First-principles data

HgSeTe₂Zn₂ in P3m1 by PET-MAD-S 1.6 (machine-learned potential) -> frequency of the lowest Γ-point optical mode (negative values denote imaginary frequencies) 26.76 cm⁻¹
Co₂Pd in Immm, (100) surface plane, 6.5 Å thick film by PW91 -> DOS within ~0.2 eV of E_F 1.028 states/eV per atom, spin polarisation in the vicinity of the Fermi level -69.92 %, max. atomic spin moment m_s 1.999 Bohr magnetons
ordered Ta₀.₅Nb₀.₅P in Pc, (010) surface plane, 9.4 Å thick film by PBEsol -> surface energy 2.63 J m⁻²
TeZn, Bi_Te, 1 in every 16 substituted by PET-OMat-S+D3(BJ) (machine-learned potential) -> substitution energy 1.79 eV